[r²SCAN] monoclinic AsIO5 (space group #9), gap: HSE06, wavelength: 589, thickness: 500: calculated Kane energy at the minimum direct band gap = 0.78 eV
[r²SCAN+U] CaCuGe2O6 (space group C2/c): calculated Kane energy at the minimum direct band gap = 0.01 eV, calculated absorption onset relative to the band gap = 0.22 eV, double refraction for 589 nm light = 0.097, refractive index n (λ = 589 nm) = 2.02
[r²SCAN+rVV10] orthorhombic InS: calculated Kane energy at the minimum direct band gap = 4.12 eV
[r²SCAN+U] Sr2Cu(PO4)2 (space group C2/m): calculated Kane energy at the minimum direct band gap = 0.15 eV, calculated absorption onset relative to the band gap = 0.07 eV, double refraction for 589 nm light = 0.168, refractive index n (λ = 589 nm) = 1.78
[r²SCAN] Sr2MgWO6 (space group I4/m), gap: HSE06, wavelength: 532, thickness: 500: calculated Kane energy at the minimum direct band gap = 0.00 eV
[r²SCAN+rVV10] rhombohedral CaSn4Te5 (calcium tin telluride) (space group #166): calculated Kane energy at the minimum direct band gap = 0.52 eV
[r²SCAN+rVV10] monoclinic HgIn4P4S (space group #8): calculated Kane energy at the minimum direct band gap = 7.59 eV
[r²SCAN+rVV10] monoclinic NiMnIn2O6 (nickel manganese indium oxide) (space group #14): calculated Kane energy at the minimum direct band gap = 0.02 eV
[r²SCAN] tetragonal LuAsO4 (space group #141), gap: HSE06, wavelength: 355, thickness: 500: calculated Kane energy at the minimum direct band gap = 0.00 eV
[r²SCAN] tetragonal AgZn2InTe4 (silver zinc indium telluride) (space group #121): calculated Kane energy at the minimum direct band gap = 7.53 eV
[r²SCAN] monoclinic LaMnN3 (lanthanum manganese nitride) (space group #12): calculated Kane energy at the minimum direct band gap = 0.02 eV
[r²SCAN] orthorhombic ordered Sc0.25Al0.75N (space group #31): calculated Kane energy at the minimum direct band gap = 0.07 eV
[r²SCAN+rVV10] Cu2SiTe3 (space group Cc): calculated Kane energy at the minimum direct band gap = 2.57 eV
[r²SCAN] Ruddlesden-Popper Ba2SnO4 (space group I4/mmm), gap: HSE06, wavelength: 470, thickness: 500: calculated Kane energy at the minimum direct band gap = 2.50 eV
[r²SCAN] orthorhombic ordered Sc0.5In0.5N (space group #33): calculated Kane energy at the minimum direct band gap = 0.03 eV
[r²SCAN] tetragonal CaBe2N2 (calcium beryllium nitride) (space group #140), gap: HSE06, wavelength: 589, thickness: 500: calculated Kane energy at the minimum direct band gap = 0.00 eV
[r²SCAN] cubic Sc3Al5O12 (scandium aluminum oxide) (space group #230), gap: G0W0, wavelength: 193, thickness: 500: calculated Kane energy at the minimum direct band gap = 0.00 eV
[r²SCAN] CuAlSeS (space group I212121): calculated Kane energy at the minimum direct band gap = 1.14 eV
[r²SCAN+rVV10] triclinic Ca3Al3N5 (calcium aluminum nitride) (space group #2): calculated Kane energy at the minimum direct band gap = 0.00 eV
[r²SCAN] trigonal Mg2CdO3 (magnesium cadmium oxide) (space group #164), gap: HSE06, wavelength: 589, thickness: 500: calculated Kane energy at the minimum direct band gap = 0.00 eV
[r²SCAN] tetragonal Y2Hf2O5S2 (space group #139): calculated Kane energy at the minimum direct band gap = 0.00 eV
[r²SCAN] monoclinic CsTaSBr4 (space group #5): calculated Kane energy at the minimum direct band gap = 0.00 eV
[r²SCAN] Ba2Sn3O8 (space group P21/m), gap: HSE06, wavelength: 589, thickness: 500: calculated Kane energy at the minimum direct band gap = 0.16 eV
[r²SCAN] orthorhombic perovskite LaScO3: calculated Kane energy at the minimum direct band gap = 0.40 eV
[r²SCAN+rVV10] orthorhombic In2AlN3 (indium aluminum nitride) (space group #36): calculated Kane energy at the minimum direct band gap = 5.42 eV
[r²SCAN+rVV10] triclinic CsAs2Te4 (space group #1): calculated Kane energy at the minimum direct band gap = 0.51 eV
[r²SCAN] tetragonal Cu2MgSiTe4 (space group #121): calculated Kane energy at the minimum direct band gap = 5.33 eV
[r²SCAN] cubic Mg2RuH6 (magnesium ruthenium hydride) (space group #225): calculated Kane energy at the minimum direct band gap = 0.00 eV
[r²SCAN] sphalerite-type CdSe, gap: G0W0, wavelength: 589, thickness: 50: calculated Kane energy at the minimum direct band gap = 10.20 eV
[r²SCAN] BaTiOF4 (space group Pbcm): calculated Kane energy at the minimum direct band gap = 1.01 eV
[r²SCAN] hexagonal ZnS, gap: G0W0, wavelength: 589, thickness: 500: calculated Kane energy at the minimum direct band gap = 7.08 eV
[r²SCAN] monoclinic ordered Ba0.4Sr0.4Ca0.2TiO3 (space group #6): calculated Kane energy at the minimum direct band gap = 0.00 eV